Computed values

MnNiRuSi in F-43m | DFT-r2SCAN | 3p orbital population per Si atom (occupied states): 3.0 | centre of gravity of the occupied Si 3p states with respect to the Fermi energy: -5.07 eV
ordered Ba0.5Sr0.5Pd2Ge in P-6m2 | DFT-r2SCAN | 5p orbital population per Ba atom (occupied states): 6.0 | centre of gravity of the occupied Ba 5p states with respect to the Fermi energy: -13.89 eV | 4d orbital population per Pd atom (occupied states): 9.4 | centre of gravity of the occupied Pd 4d states with respect to the Fermi energy: -3.20 eV | 4s orbital population per Ge atom (occupied states): 1.5 | centre of gravity of the occupied Ge 4s states with respect to the Fermi energy: -8.93 eV
Sc3AsTe2 in C2/c | DFT-r2SCAN | 5s orbital population per Te atom (occupied states): 1.7 | centre of gravity of the occupied Te 5s states with respect to the Fermi energy: -12.68 eV | 5p orbital population per Te atom (occupied states): 4.7 | centre of gravity of the occupied Te 5p states with respect to the Fermi energy: -4.32 eV
La2Mg16Sn in R3m | DFT-r2SCAN | 5p orbital population per Sn atom (occupied states): 4.0 | centre of gravity of the occupied Sn 5p states with respect to the Fermi energy: -2.63 eV
KAcW2O8 in C2/m | DFT-r2SCAN | 3p orbital population per K atom (occupied states): 6.0 | occupied K 3p band centre relative to the VBM: -11.28 eV | 6d orbital population per Ac atom (occupied states): 1.0 | occupied Ac 6d band centre relative to the VBM: -2.84 eV | 5f orbital population per Ac atom (occupied states): 0.4 | occupied Ac 5f band centre relative to the VBM: -2.16 eV
La2Tc2Br in P63/mmc | r2SCAN+rVV10 | 5d orbital population per La atom (occupied states): 2.1 | centre of gravity of the occupied La 5d states with respect to the Fermi energy: -2.27 eV | 4f orbital population per La atom (occupied states): 0.2 | centre of gravity of the occupied La 4f states with respect to the Fermi energy: -2.08 eV | 4d orbital population per Tc atom (occupied states): 6.1 | centre of gravity of the occupied Tc 4d states with respect to the Fermi energy: -2.63 eV
Cr3Pt12In in P4/mmm | DFT-r2SCAN | 3d orbital population per Cr atom (occupied states): 4.9 | centre of gravity of the occupied Cr 3d states with respect to the Fermi energy: -2.09 eV | 5d orbital population per Pt atom (occupied states): 9.0 | centre of gravity of the occupied Pt 5d states with respect to the Fermi energy: -3.55 eV | 5s orbital population per In atom (occupied states): 1.1 | centre of gravity of the occupied In 5s states with respect to the Fermi energy: -6.69 eV
Ni14RhGa in Amm2 | DFT-r2SCAN | 3d orbital population per Ni atom (occupied states): 8.8 | centre of gravity of the occupied Ni 3d states with respect to the Fermi energy: -2.26 eV | 4d orbital population per Rh atom (occupied states): 8.4 | centre of gravity of the occupied Rh 4d states with respect to the Fermi energy: -3.21 eV | 4s orbital population per Ga atom (occupied states): 1.2 | centre of gravity of the occupied Ga 4s states with respect to the Fermi energy: -8.00 eV
LiTl3Np2Te6 in C2/m | r2SCAN+rVV10 | 5s orbital population per Te atom (occupied states): 1.7 | occupied Te 5s band centre relative to the VBM: -10.24 eV | 5p orbital population per Te atom (occupied states): 4.4 | occupied Te 5p band centre relative to the VBM: -1.72 eV
Li2SnVBr6 in R3 | r2SCAN+U+rVV10 | 5s orbital population per Sn atom (occupied states): 2.0 | occupied Sn 5s band centre relative to the VBM: -5.35 eV | 5p orbital population per Sn atom (occupied states): 1.4 | 3d orbital population per V atom (occupied states): 3.6 | occupied V 3d band centre relative to the VBM: -0.81 eV | 4p orbital population per Br atom (occupied states): 5.5
CaHfNbIr2 in I-4m2 | DFT-r2SCAN | 5d orbital population per Hf atom (occupied states): 3.1 | centre of gravity of the occupied Hf 5d states with respect to the Fermi energy: -2.61 eV | 4d orbital population per Nb atom (occupied states): 4.3 | centre of gravity of the occupied Nb 4d states with respect to the Fermi energy: -2.46 eV | 5d orbital population per Ir atom (occupied states): 8.0 | centre of gravity of the occupied Ir 5d states with respect to the Fermi energy: -3.27 eV
Ni12AlAs3 in P4/mmm | DFT-r2SCAN | 3d orbital population per Ni atom (occupied states): 8.9 | centre of gravity of the occupied Ni 3d states with respect to the Fermi energy: -2.14 eV | 3p orbital population per Al atom (occupied states): 2.4 | centre of gravity of the occupied Al 3p states with respect to the Fermi energy: -4.43 eV | 4s orbital population per As atom (occupied states): 1.7 | centre of gravity of the occupied As 4s states with respect to the Fermi energy: -12.84 eV
Rb4FeTeCl12 in P4/mmm | r2SCAN+U+rVV10 | 5p orbital population per Te atom (occupied states): 2.6 | 3p orbital population per Cl atom (occupied states): 5.5 | centre of gravity of the occupied Cl 3p states with respect to the Fermi energy: -1.95 eV
HfPSe in P4/nmm | r2SCAN+rVV10 | 5d orbital population per Hf atom (occupied states): 3.0 | 3p orbital population per P atom (occupied states): 3.4 | 4p orbital population per Se atom (occupied states): 4.5 | centre of gravity of the occupied Se 4p states with respect to the Fermi energy: -4.18 eV
Au5GaSn in P4/mmm | DFT-r2SCAN | 5s orbital population per Sn atom (occupied states): 1.7 | centre of gravity of the occupied Sn 5s states with respect to the Fermi energy: -7.10 eV | 5p orbital population per Sn atom (occupied states): 2.7 | centre of gravity of the occupied Sn 5p states with respect to the Fermi energy: -4.18 eV
La2Pt2Bi in P4/mbm | r2SCAN+rVV10 | 6s orbital population per Bi atom (occupied states): 1.7 | centre of gravity of the occupied Bi 6s states with respect to the Fermi energy: -11.07 eV | 6p orbital population per Bi atom (occupied states): 3.3 | centre of gravity of the occupied Bi 6p states with respect to the Fermi energy: -2.73 eV
YZn2Al3 in C2/m | DFT-r2SCAN | 4d orbital population per Y atom (occupied states): 2.6 | centre of gravity of the occupied Y 4d states with respect to the Fermi energy: -2.31 eV | 3d orbital population per Zn atom (occupied states): 9.9 | centre of gravity of the occupied Zn 3d states with respect to the Fermi energy: -7.83 eV | 3p orbital population per Al atom (occupied states): 2.5 | centre of gravity of the occupied Al 3p states with respect to the Fermi energy: -3.70 eV
Ti4MoCo3 in P4/mmm | DFT-r2SCAN | 3d orbital population per Ti atom (occupied states): 2.9 | centre of gravity of the occupied Ti 3d states with respect to the Fermi energy: -2.10 eV | 4d orbital population per Mo atom (occupied states): 5.5 | centre of gravity of the occupied Mo 4d states with respect to the Fermi energy: -1.96 eV | 3d orbital population per Co atom (occupied states): 7.8 | centre of gravity of the occupied Co 3d states with respect to the Fermi energy: -2.50 eV
C30H26I2N6Pd in P-1 | r2SCAN+rVV10 | 2p orbital population per C atom (occupied states): 2.8 | occupied C 2p band centre relative to the VBM: -5.08 eV | 5p orbital population per I atom (occupied states): 5.4 | occupied I 5p band centre relative to the VBM: -1.02 eV
CuMgZn2S4 in I-42m | DFT-r2SCAN | 3d orbital population per Cu atom (occupied states): 9.5 | centre of gravity of the occupied Cu 3d states with respect to the Fermi energy: -2.08 eV | 3d orbital population per Zn atom (occupied states): 10 | centre of gravity of the occupied Zn 3d states with respect to the Fermi energy: -6.31 eV | 3p orbital population per S atom (occupied states): 5.2 | centre of gravity of the occupied S 3p states with respect to the Fermi energy: -2.71 eV
Ba2MnGaS5 in Cmc21 | r2SCAN+rVV10 | 4p orbital population per Ga atom (occupied states): 1.7 | 3p orbital population per S atom (occupied states): 5.0 | occupied S 3p band centre relative to the VBM: -2.55 eV
TeSe2 in R-3m | r2SCAN+rVV10 | 5s orbital population per Te atom (occupied states): 2.0 | occupied Te 5s band centre relative to the VBM: -11.48 eV | 5p orbital population per Te atom (occupied states): 3.2 | 4p orbital population per Se atom (occupied states): 4.4 | occupied Se 4p band centre relative to the VBM: -2.56 eV
Sr2Bi2S5 in P-3m1 | r2SCAN+rVV10 | 6s orbital population per Bi atom (occupied states): 2.0 | occupied Bi 6s band centre relative to the VBM: -10.02 eV | 6p orbital population per Bi atom (occupied states): 2.2 | 3p orbital population per S atom (occupied states): 5.0 | occupied S 3p band centre relative to the VBM: -2.12 eV
Ni2Ru2Rh7 in P-1 | DFT-r2SCAN | 3d orbital population per Ni atom (occupied states): 8.7 | centre of gravity of the occupied Ni 3d states with respect to the Fermi energy: -2.03 eV | 4d orbital population per Ru atom (occupied states): 7.1 | centre of gravity of the occupied Ru 4d states with respect to the Fermi energy: -3.23 eV | 4d orbital population per Rh atom (occupied states): 8.2 | centre of gravity of the occupied Rh 4d states with respect to the Fermi energy: -3.18 eV
ScMoF6 in Fm-3m | r2SCAN+U | 3d orbital population per Sc atom (occupied states): 1.0 | occupied Sc 3d band centre relative to the VBM: -5.13 eV | 4d orbital population per Mo atom (occupied states): 3.8 | occupied Mo 4d band centre relative to the VBM: -2.40 eV | 2p orbital population per F atom (occupied states): 5.6 | occupied F 2p band centre relative to the VBM: -4.44 eV
C18H13N3O3 in P-1 | r2SCAN+rVV10 | 2p orbital population per N atom (occupied states): 2.8 | occupied N 2p band centre relative to the VBM: -5.53 eV
Sc3O2Se2 in C2/m | DFT-r2SCAN | 3d orbital population per Sc atom (occupied states): 1.5 | centre of gravity of the occupied Sc 3d states with respect to the Fermi energy: -4.61 eV | 2p orbital population per O atom (occupied states): 5.0 | centre of gravity of the occupied O 2p states with respect to the Fermi energy: -6.22 eV | 4p orbital population per Se atom (occupied states): 4.8 | centre of gravity of the occupied Se 4p states with respect to the Fermi energy: -4.52 eV
cobalt pyroarsenate in Cm | r2SCAN+U | 3d orbital population per Co atom (occupied states): 7.2 | occupied Co 3d band centre relative to the VBM: -2.31 eV | 4s orbital population per As atom (occupied states): 0.5 | occupied As 4s band centre relative to the VBM: -9.52 eV | 4p orbital population per As atom (occupied states): 1.2 | occupied As 4p band centre relative to the VBM: -5.75 eV
EuNi12B6 in R-3m | DFT-r2SCAN | 2p orbital population per B atom (occupied states): 2.7 | centre of gravity of the occupied B 2p states with respect to the Fermi energy: -4.60 eV
Pb4Zr2Sb2O13 in Imm2 | DFT-r2SCAN | 6s orbital population per Pb atom (occupied states): 1.8 | occupied Pb 6s band centre relative to the VBM: -5.49 eV | 6p orbital population per Pb atom (occupied states): 1.0 | occupied Pb 6p band centre relative to the VBM: -2.88 eV | 4d orbital population per Zr atom (occupied states): 1.7 | occupied Zr 4d band centre relative to the VBM: -3.06 eV
MoNi12Cu3 in P4/mmm | DFT-r2SCAN | 4d orbital population per Mo atom (occupied states): 5.4 | centre of gravity of the occupied Mo 4d states with respect to the Fermi energy: -3.67 eV | 3d orbital population per Ni atom (occupied states): 8.8 | centre of gravity of the occupied Ni 3d states with respect to the Fermi energy: -2.05 eV | 3d orbital population per Cu atom (occupied states): 9.7 | centre of gravity of the occupied Cu 3d states with respect to the Fermi energy: -2.93 eV
Sc2Mo2C3 in C2/m | DFT-r2SCAN | 3d orbital population per Sc atom (occupied states): 1.8 | centre of gravity of the occupied Sc 3d states with respect to the Fermi energy: -2.66 eV | 4d orbital population per Mo atom (occupied states): 5.0 | centre of gravity of the occupied Mo 4d states with respect to the Fermi energy: -3.48 eV | 2p orbital population per C atom (occupied states): 3.3 | centre of gravity of the occupied C 2p states with respect to the Fermi energy: -3.85 eV